Simulation summary

Within rev-vdW-DF2, CCHCHCHCC(ads) → CCHCHCHC(ads) + C(ads) on Rh(111) is found to have a C-C distance in the transition state (breaking bond) of 1.97 Å, a magnitude of the transition state's imaginary frequency (rigid slab) of 326 cm-1, a net Bader charge on the adsorbate in the transition state of -0.78 e and a zero-point correction to the forward barrier of -0.08 eV.
the reaction C2H4* → 2 CH2* on Si-terminated ZrSi2(021) (axes c < a < b) was studied in rev-vdW-DF2, where its C-C distance in the transition state (breaking bond) equals 2.06 Å, its magnitude of the transition state's imaginary frequency (rigid slab) equals 373 cm-1, its net Bader charge on the adsorbate in the transition state equals -1.57 e and its zero-point correction to the forward barrier equals -0.07 eV.
Within rev-vdW-DF2, the surface reaction cyclo[CCHCHCHCH]* → CHCHCHCHC* over the Al/Rh-terminated (110) plane of RhAl (remark: the saddle has no imaginary mode on a rigid slab) is found to have a C-C distance in the transition state (breaking bond) of 2.51 Å, a net Bader charge on the adsorbate in the transition state of -1.29 e and a zero-point correction to the forward barrier of -0.09 eV.
Within rev-vdW-DF2, the reaction CHC(C)C* → CHCC* + C* on Ru(10-15) is found to have a C-C distance in the transition state (breaking bond) of 1.91 Å, a magnitude of the transition state's imaginary frequency (rigid slab) of 518 cm-1, a net Bader charge on the adsorbate in the transition state of -1.49 e and a zero-point correction to the forward barrier of -0.07 eV.
Within rev-vdW-DF2, the reaction chain-C6* → CCCC* + C2* on Ni-terminated δ-Ni2Si(100) (axes b < a < c) (chain-C6: a chain of bare carbon atoms) is found to have a C-C distance in the transition state (breaking bond) of 2.06 Å, a magnitude of the transition state's imaginary frequency (rigid slab) of 402 cm-1, a net Bader charge on the adsorbate in the transition state of -3.29 e and a zero-point correction to the forward barrier of -0.04 eV.
decomposition of adsorbed CHCHCCHC to adsorbed CHCCHC and adsorbed CH on the Ni(111) surface was studied in rev-vdW-DF2 (remark: the barrier may be too low, as DFT didn't follow the whole path), where its C-C distance in the transition state (breaking bond) equals 2.02 Å, its magnitude of the transition state's imaginary frequency (rigid slab) equals 178 cm-1, its net Bader charge on the adsorbate in the transition state equals -1.17 e and its zero-point correction to the forward barrier equals -0.08 eV.
Within rev-vdW-DF2, decomposition of adsorbed CCHC(O)CCHC to adsorbed CCHC(C)O and adsorbed CHC on the Mo(110) surface is found to have a C-C distance in the transition state (breaking bond) of 1.94 Å, a magnitude of the transition state's imaginary frequency (rigid slab) of 247 cm-1, a net Bader charge on the adsorbate in the transition state of -3.20 e and a zero-point correction to the forward barrier of -0.07 eV.
the reaction CHCHC* → CHC* + CH* on Co(0001) was studied in rev-vdW-DF2 (remark: the barrier may be too low, as DFT didn't follow the whole path), where its C-C distance in the transition state (breaking bond) equals 2.00 Å, its magnitude of the transition state's imaginary frequency (rigid slab) equals 117 cm-1, its net Bader charge on the adsorbate in the transition state equals -1.15 e and its zero-point correction to the forward barrier equals -0.07 eV.
CCF(ads) → CF(ads) + C(ads) on Ir(111) was studied in rev-vdW-DF2 (remark: the saddle has no imaginary mode on a rigid slab; DFT didn't follow the whole path), where its C-C distance in the transition state (breaking bond) equals 1.88 Å, its net Bader charge on the adsorbate in the transition state equals -0.66 e and its zero-point correction to the forward barrier equals -0.07 eV.
the reaction C2* → 2 C* on Sc/Si-terminated ScSi(010) (axes c < a < b) was studied in rev-vdW-DF2, where its C-C distance in the transition state (breaking bond) equals 2.31 Å, its magnitude of the transition state's imaginary frequency (rigid slab) equals 200 cm-1, its net Bader charge on the adsorbate in the transition state equals -3.09 e and its zero-point correction to the forward barrier equals -0.06 eV.
the surface reaction CCN_ads → CN_ads + C<sub>ads</sub> at the Si-terminated (111) surface of CoSi<sub>2</sub> was studied in rev-vdW-DF2, where its C-C distance in the transition state (breaking bond) equals 2.41 Å, its magnitude of the transition state's imaginary frequency (rigid slab) equals 253 cm-1, its net Bader charge on the adsorbate in the transition state equals -3.18 e and its zero-point correction to the forward barrier equals -0.06 eV.
C<sub>2</sub>H<sub>4</sub>(ads) → 2 CH<sub>2</sub>(ads) on CoAl(110) with Al/Co termination was studied in rev-vdW-DF2 (remark: the program warned about an electronic state), where its C-C distance in the transition state (breaking bond) equals 1.98 Å, its magnitude of the transition state's imaginary frequency (rigid slab) equals 477 cm-1, its net Bader charge on the adsorbate in the transition state equals -1.06 e and its zero-point correction to the forward barrier equals -0.08 eV.
Within rev-vdW-DF2, decomposition of surface-bound CHC to surface CH and a C adatom on Si-terminated tetragonal MoSi<sub>2</sub>(112) (remark: a much lower path may exist) is found to have a C-C distance in the transition state (breaking bond) of 1.85 Å, a magnitude of the transition state's imaginary frequency (rigid slab) of 368 cm-1, a net Bader charge on the adsorbate in the transition state of -2.94 e and a zero-point correction to the forward barrier of -0.08 eV.
the surface reaction C<sub>2</sub>H<sub>5</sub>(a) → CH<sub>3</sub>(a) + CH<sub>2</sub>(a) over Si-terminated PtSi(011) (axes b < a < c) was studied in rev-vdW-DF2, where its C-C distance in the transition state (breaking bond) equals 2.19 Å, its magnitude of the transition state's imaginary frequency (rigid slab) equals 679 cm-1, its net Bader charge on the adsorbate in the transition state equals -0.72 e and its zero-point correction to the forward barrier equals -0.13 eV.
the dissociation step CH<sub>3</sub>CH(a) → CH<sub>3</sub>(a) + CH(a) on the Si-terminated C49-TiSi<sub>2</sub>(021) slab (bulk cell with a < c < b) was studied in rev-vdW-DF2, where its C-C distance in the transition state (breaking bond) equals 2.05 Å, its magnitude of the transition state's imaginary frequency (rigid slab) equals 550 cm-1, its net Bader charge on the adsorbate in the transition state equals -1.29 e and its zero-point correction to the forward barrier equals -0.10 eV.
Within rev-vdW-DF2, the surface reaction cyclo[CCCHCHCH]* → CCHCHCHC* over the Al/Sc-terminated (111) plane of Al<sub>3</sub>Sc is found to have a C-C distance in the transition state (breaking bond) of 2.28 Å, a magnitude of the transition state's imaginary frequency (rigid slab) of 328 cm-1, a net Bader charge on the adsorbate in the transition state of -2.69 e and a zero-point correction to the forward barrier of -0.09 eV.
Within rev-vdW-DF2, the dissociation step *CHCHCHCHCCHCHCH → *CHCHCHCHC + *CHCHCH on the Al-terminated (001) facet of theta-phase CuAl<sub>2</sub> (remark: the surface itself rearranges) is found to have a C-C distance in the transition state (breaking bond) of 2.35 Å, a magnitude of the transition state's imaginary frequency (rigid slab) of 289 cm-1, a net Bader charge on the adsorbate in the transition state of -5.12 e and a zero-point correction to the forward barrier of -0.07 eV.
Within rev-vdW-DF2, the decomposition of surface-bound CHCHCHC to surface-bound CHCHC and CH on aluminum-terminated RuAl(100) is found to have a C-C distance in the transition state (breaking bond) of 2.47 Å, a magnitude of the transition state's imaginary frequency (rigid slab) of 222 cm-1, a net Bader charge on the adsorbate in the transition state of -3.71 e and a zero-point correction to the forward barrier of -0.13 eV.
the reaction star-C4* → CCC* + C* on Al/Ni-terminated NiAl(110) (star-C4: three bare carbon atoms around a fourth) was studied in rev-vdW-DF2, where its C-C distance in the transition state (breaking bond) equals 2.05 Å, its magnitude of the transition state's imaginary frequency (rigid slab) equals 552 cm-1, its net Bader charge on the adsorbate in the transition state equals -3.58 e and its zero-point correction to the forward barrier equals -0.05 eV.
the surface reaction cyclo[CCCHCHCH]* → CCHCHCHC* on a NiSi<sub>2</sub>(111) surface terminated by Si was studied in rev-vdW-DF2, where its C-C distance in the transition state (breaking bond) equals 2.40 Å, its magnitude of the transition state's imaginary frequency (rigid slab) equals 196 cm-1, its net Bader charge on the adsorbate in the transition state equals -1.68 e and its zero-point correction to the forward barrier equals -0.09 eV.
the reaction CH2C* → CH2* + C* on Ni/Si-terminated NiSi(010) (axes b < a < c) was studied in rev-vdW-DF2, where its C-C distance in the transition state (breaking bond) equals 2.31 Å, its magnitude of the transition state's imaginary frequency (rigid slab) equals 301 cm-1, its net Bader charge on the adsorbate in the transition state equals -2.35 e and its zero-point correction to the forward barrier equals -0.09 eV.
the reaction chain-C6* → CCCCC* + C* on Al-terminated γ-TiAl(110) (chain-C6: a chain of bare carbon atoms) was studied in rev-vdW-DF2 (remark: the surface itself rearranges; a much lower path may exist), where its C-C distance in the transition state (breaking bond) equals 1.76 Å, its magnitude of the transition state's imaginary frequency (rigid slab) equals 120 cm-1 and its zero-point correction to the forward barrier equals -0.10 eV.
the decomposition of surface-bound CH<sub>3</sub>C(C)CH to surface-bound CH<sub>3</sub>CC and CH on silicon-terminated Mo<sub>5</sub>Si<sub>3</sub>(110) was studied in rev-vdW-DF2, where its C-C distance in the transition state (breaking bond) equals 1.90 Å, its magnitude of the transition state's imaginary frequency (rigid slab) equals 417 cm-1, its net Bader charge on the adsorbate in the transition state equals -2.56 e and its zero-point correction to the forward barrier equals -0.08 eV.
Within rev-vdW-DF2, the reaction CH2CH* → CH2* + CH* on Al/Ir-terminated IrAl(110) is found to have a C-C distance in the transition state (breaking bond) of 2.37 Å, a magnitude of the transition state's imaginary frequency (rigid slab) of 107 cm-1, a net Bader charge on the adsorbate in the transition state of -1.16 e and a zero-point correction to the forward barrier of -0.10 eV.